First-principles data

At the r2SCAN+rVV10 level, the band of the bend of SiH bonded to three Si (2 modes per cell) at the reacting site after the step Si-H* + MoO2Cl2 → Si-MoO2Cl* + HCl on Si(100)-(2×1), with one H on each dimer atom (1.2 nm² cell) (remark: not checked against measurements; this method's intensities are noisy on Si and Ge, and weak ones by twofold or more; the product may have lower forms) shows a surface-normal component of the infrared intensity per cell of 0.3 km/mol.
According to rev-vdW-DF2, the band of the Hf-N stretch of N bonded to two C and Hf (mixed with the rock of CH3 bonded to C; skeletal bend at N bonded to two C and Hf; the highest in wavenumber of 3 such; one mode per cell) at the reacting site after the step O-H* + Hf(NEtMe)4 → O-Hf(NEtMe)3* + HNEtMe on α-cristobalite SiO2(101) with 4.9 single silanols per nm² (1.6 nm² cell) (remark: not checked against measurements; the product may have lower forms) has a surface-normal component of the infrared intensity per cell of 1.7 km/mol.